{"formula": "rhombohedral hafnium(IV) nitride", "sg": "R-3m, no. 166", "xc": "LDA", "relative energy vs. the I-43d polymorph [meV per atom]": 60.75}